oxygen-vacancy–nitrogen complex near the interface of an amorphous HfO₂ film on amorphous SiO₂, a-HfO₂ side of interface 1, d = 0.3 Å
functional: HSE06
remark: one site in one model; the glass itself may hold the carrier; this method missed its lab check
thermodynamic charge-state transition energy (+2/+1) measured from the valence band top of amorphous HfO₂: 0.96 eV

interstitial hydrogen near the interface between amorphous HfO₂ and the underlying amorphous Al₂O₃, d = 1.9 Å from interface 1 into a-Al₂O₃, bonding: 1 O (q = +1), 2 Al (q = -1)
functional: HSE06
remark: one site in one model; a metastable level; the H stays a proton, with its electrons on the stack's own atoms; not converged with the cell's size; this method missed its lab check
thermodynamic charge-state transition energy (0/-1) measured from the valence band top of amorphous HfO₂: 2.41 eV
(0/-1) charge transition level below the CBM of amorphous HfO₂: 3.14 eV
thermodynamic charge-state transition energy (0/-1) measured from the valence band top of amorphous Al₂O₃: 2.49 eV
(0/-1) charge transition level below the CBM of amorphous Al₂O₃: 2.94 eV

interstitial chlorine near the interface between amorphous HfO₂ and the underlying amorphous InGaZn₄O₇, 3.2 Å into the amorphous InGaZn4O7 from interface 2, bonded to 3 Hf + 1 In + 1 Zn at charge +3, bonded to 2 Zn at charge -1
functional: HSE06
remark: one site in one model; the glass itself may hold the carrier; includes a wider rearrangement of the stack; involves a charge at which the stack's own anions bond to each other; not converged with the cell's size; its depth differs with its charge; this method missed its lab check
thermodynamic charge-state transition energy (+2/+1) measured from the valence band top of amorphous HfO₂: 0.87 eV
(+2/+1) charge transition level below the CBM of amorphous HfO₂: 4.69 eV